With DFT (r2SCAN), we obtain for an added chlorine atom in amorphous Ti$_{37}$Al$_{27}$C$_{36}$ (single cell, lowest-energy site, Ti neighbors at 2.45, 2.48 and 2.57 Å, no ZPE) (remark: not checked against measurements; a site's energy may be too low, if the glass itself settled; a most stable site has a host atom moved to another place, and a lower one may have been missed; a learned potential made the glass) a solution energy per atom at the most stable site relative to Cl$_2$ gas of -0.56 eV.
Calculations on an extra B atom in amorphous MoN (in one cell, at the most stable site, with nearby atoms N 1.42, N 1.44, N 1.48, Mo 2.41, Mo 2.55, Mo 2.66 Å away, without zero-point energy) with RPBE on rescaled r2SCAN geometries (remark: not checked against measurements; a learned potential made the glass) yield a solution energy at the most stable site (per atom, from α-rhombohedral B) of -0.84 eV.
Calculations on an extra B atom in amorphous Ta2N (in one cell, at the most stable site, with nearby atoms Ta 2.30, Ta 2.33, Ta 2.36, Ta 2.43, Ta 2.44, Ta 2.47, Ta 2.49 Å away, without zero-point energy) with DFT (r2SCAN) (remark: not checked against measurements; a learned potential made the glass) yield a solution energy at the most stable site (per atom, from α-rhombohedral B) of -1.61 eV.
Calculations on an extra N atom in amorphous Ta4N5 (in one cell, at the most stable site, with nearby atoms Ta 2.11, Ta 2.15, Ta 2.17, Ta 2.19, Ta 2.32 Å away, without zero-point energy) with PBEsol on rescaled r2SCAN geometries (remark: not checked against measurements; the glass itself settled at a site, which makes this unsure; a most stable site has a host atom moved to another place, and a lower one may have been missed; a learned potential made the glass) yield a solution energy per atom at the most stable site relative to N$_2$ gas of -1.89 eV.
Calculations on an extra N atom in amorphous MoN (in one cell, at the most stable site, with nearby atoms Mo 2.02, Mo 2.04, Mo 2.09, Mo 2.13 Å away, without zero-point energy) with RPBE on rescaled r2SCAN geometries (remark: not checked against measurements; a learned potential made the glass) yield a solution energy per atom at the most stable site relative to N$_2$ gas of 0.10 eV.
With DFT (r2SCAN), we obtain for an added fluorine atom in amorphous MoN (in one cell, at the most stable site, with nearby atoms Mo 2.14, Mo 2.16, N 2.53 Å away, without zero-point energy) (remark: not checked against measurements; a learned potential made the glass) a solution energy per atom at the most stable site relative to F$_2$ gas of -3.51 eV.
Calculations on an extra O atom in amorphous Ta50Si20N30 (in one cell, at the most stable site, with nearby atoms Ta 1.98, Ta 2.08, Ta 2.18, Ta 2.33 Å away, without zero-point energy) with PBEsol on rescaled r2SCAN geometries (remark: not checked against measurements; the glass itself settled at a site, which makes this unsure; a learned potential made the glass) yield a dissolution energy per atom from gaseous triplet O$_2$ at the most stable site of -3.42 eV.
Calculations on an extra N atom in amorphous Ta36Si14N50 (in one cell, at the most stable site, with nearby atoms Si 1.74, Si 1.79, Ta 2.16, Ta 2.18 Å away, without zero-point energy) with RPBE on rescaled r2SCAN geometries (remark: not checked against measurements; a cell of the glass isn't fully settled; a learned potential made the glass) yield a solution energy per atom at the most stable site relative to N$_2$ gas of -1.20 eV.
Calculations on an added hydrogen atom in amorphous Ti$_{60}$Ni$_{40}$ (single cell, lowest-energy site, Ti neighbors at 1.89, 1.90, 1.90 and 1.94 Å, no ZPE) with RPBE on rescaled r2SCAN geometries (remark: the same calculation in r2SCAN missed its lab check on diffusion barriers; a learned potential made the glass) yield a solution energy per atom at the most stable site relative to H$_2$ gas of -0.60 eV.
With PBEsol on rescaled r2SCAN geometries, we obtain for an added chlorine atom in amorphous Ta$_2$N (no ZPVE, mean of per-cell values) (remark: not checked against measurements; the glass itself settled at a site, which makes this unsure; a most stable site has a host atom moved to another place, and a lower one may have been missed; a cell of the glass isn't fully settled; a learned potential made the glass) a solution energy per atom at the most stable site relative to Cl$_2$ gas of -0.89 eV.
Calculations on an added hydrogen atom in amorphous Ni$_{50}$Zr$_{50}$ (single cell, lowest-energy site, Zr neighbors at 2.05, 2.08, 2.10 and 2.19 Å, no ZPE) with PBEsol on rescaled r2SCAN geometries (remark: the same calculation in r2SCAN missed its lab check on diffusion barriers; a learned potential made the glass) yield a solution energy per atom at the most stable site relative to H$_2$ gas of -0.97 eV.
Calculations on an extra O atom in amorphous Ta2N (mean over cells, without zero-point energy) with PBEsol on rescaled r2SCAN geometries (remark: not checked against measurements; the glass itself settled at a site, which makes this unsure; a most stable site has a host atom moved to another place, and a lower one may have been missed; a learned potential made the glass) yield a dissolution energy per atom from gaseous triplet O$_2$ at the most stable site of -4.03 eV.